Computed values

[r²SCAN] SiO2 on Si0.75Ge0.25(001) pseudomorphic to Si, Si dangling bond (backed by two Si and one Ge, a centre of the Pb family) with added NH2 near the interface, 0.9 Å from interface 1 on the Si0.75Ge0.25 side (remark: one site in one model; this method missed its lab check): nitrogen-hydrogen bond length, charge state 0 = 1.010 angstrom, harmonic N-H bond-stretching frequency, q = 0 = 3568 cm⁻¹, anharmonic nitrogen-hydrogen stretching wavenumber, charge 0 = 3422 cm⁻¹, harmonic N–²H stretching frequency, charge state 0 = 2607 cm⁻¹, ν_anh(N-D), charge 0 = 2529 cm⁻¹
[r²SCAN] near-interface Si vacancy with added H at Si3N4 on Si(001), at a depth of 1.2 Å in the Si from interface 1 (remark: one site in one model; this method missed its lab check): nitrogen-hydrogen bond length, charge state -1 = 1.013 angstrom, harmonic N-H bond-stretching frequency, q = -1 = 3479 cm⁻¹, anharmonic nitrogen-hydrogen stretching wavenumber, charge -1 = 3301 cm⁻¹, harmonic N–²H stretching frequency, charge state -1 = 2542 cm⁻¹, ν_anh(N-D), charge -1 = 2447 cm⁻¹